Computed values

We ran r²SCAN+rVV10 on the (112) face of BaSnAs2 (barium tin arsenide) [I4/mcm] and found that its surface energy σ is 0.70 J/m^2.
When the (110) face of Ni11Ir24Sb (nickel iridium antimonide) [Pmmm] is calculated with DFT-r2SCAN, the surface energy σ is 2.30 J/m^2.